Simulation summary

Compound & Space group & Method & Result \\
\hline
CoPtAl2 & P21 & DFT-r2SCAN & average distance from Pt to its 7 nearest neighbors 2.567 Å; average distance from Co to its 7 nearest neighbors 2.534 Å \\
Ti3NiPt3Bi4 & Cm & DFT-HSE06 & average distance from Pt to its 7 nearest neighbors 2.694 Å; average distance from Ni to its 7 nearest neighbors 2.604 Å \\
Ti3Ni2Pt2Bi4 & C2 & DFT-HSE06 & average distance from Pt to its 7 nearest neighbors 2.685 Å; average distance from Ni to its 7 nearest neighbors 2.591 Å \\